Crystal & Case & Theory & Remark & Reaction energy ΔE for converting the hydride to OH beside two trapped electrons in the -1 charge state [eV] \\
\hline
interstitial H in amorphous In-Al-Zn oxide (In:Al:Zn = 3:1:2) & mean over sites & DFT-r2SCAN & a learned potential made the glass; not checked against measurements; some of its traps are shallow in r2SCAN, and may ionise in a larger cell & -0.49 \\